{"compound": "Li₄AgCuBi₂", "space_group": "R3m", "system": "Sn substituting for Bi (Sn_Bi) (next to 3 Ag, 1 Cu and 10 Li), 12.5% Sn", "method": "vdW-DF-cx", "density of states N(E) averaged over approximately EF ± 0.4 eV [states/eV per atom]": 0.092}
{"compound": "InGaAl₂N₄", "space_group": "P4̄2m", "system": "Ge substituting for Ga (Ge_Ga), under +1% of biaxial strain in the (001) plane, 1 in 4", "method": "GGA-PBE", "remark": "doubtful: it includes the strain energy of another functional's geometry", "substitution energy E_sub [eV]": 1.9}